DFT results

Y2CoSe in Cmcm
functional: r2SCAN
E_form: -1.07 eV/atom

Zr4Cu2S in C2/m
functional: r2SCAN
E_form: -0.60 eV/atom

CaFe2NpO6 in P1
functional: r²SCAN+U
E_form: -2.55 eV/atom

Hf2Rh3Zn2 in C2/m
functional: r2SCAN
E_form: -0.76 eV/atom

AcCmZr2O7 in Imma
functional: r2SCAN
E_form: -3.71 eV/atom

CsAuI2Cl in I4/mmm
functional: r²SCAN+rVV10
E_form: -0.98 eV/atom

CuCoPdS4 in Imma
functional: r2SCAN
E_form: -0.44 eV/atom

CaAg3Rh4O12 in Im-3
functional: r2SCAN
E_form: -0.94 eV/atom

Ba3MgIn3 in C2/m
functional: r2SCAN
E_form: -0.48 eV/atom

Rb2HgAuCl6 in C2/m
functional: r²SCAN+rVV10
E_form: -1.33 eV/atom

Sc3Au4 in I4/mmm
functional: r2SCAN
E_form: -0.78 eV/atom

C22H14O in P-1
functional: r²SCAN+rVV10
E_form: -0.01 eV/atom

NiMo2Re2S8 in Imm2
functional: r2SCAN
E_form: -0.75 eV/atom

Ca3YS4 in Cmmm
functional: r2SCAN
E_form: -2.40 eV/atom

CsTl(BH4)2 in R-3m
functional: r2SCAN
E_form: -0.27 eV/atom

Sr4InSi in C2/c
functional: r2SCAN
E_form: -0.39 eV/atom

VMn2Al5 in I4/mmm
functional: r2SCAN
E_form: -0.30 eV/atom

La5Ru2Zn in I4/mcm
functional: r2SCAN
E_form: -0.29 eV/atom

RbSr2LaBr8 in P2/m
functional: r²SCAN+rVV10
E_form: -2.23 eV/atom

FrScF4 in Cmcm
functional: r2SCAN
E_form: -3.86 eV/atom

Ti4N3S in P6_3/mmc
functional: r2SCAN
E_form: -1.82 eV/atom

vanadium ditelluride (VTe2) in P-6m2
functional: r²SCAN+rVV10
E_form: -0.41 eV/atom

Sc3PtZn3Si2 in P-62m
functional: r2SCAN
E_form: -0.81 eV/atom

Ba3RhZn2 in Pnma
functional: r2SCAN
E_form: -0.27 eV/atom

barium tetrahydroaluminate (BaAl2H8) in R-3m
functional: r2SCAN
E_form: -0.27 eV/atom

NbMo2B4 in Immm
functional: r2SCAN
E_form: -0.62 eV/atom

Bi3OsO8 in P-1
functional: r2SCAN
E_form: -1.22 eV/atom

BaCaPd2Zn2 in P-3m1
functional: r2SCAN
E_form: -0.57 eV/atom

CaMnRuP2 in I-4m2
functional: r2SCAN
E_form: -0.91 eV/atom

BaAgP in I4_1md
functional: r²SCAN+rVV10
E_form: -0.86 eV/atom

phenakite-type lithium selenate
functional: r2SCAN
E_form: -1.57 eV/atom
experiment: formation enthalpy -1127.7 kJ/mol (single crystal, 298.15 K, solution calorimetry)

Fr2GeCl4 in I4/mmm
functional: r²SCAN+rVV10
E_form: -1.75 eV/atom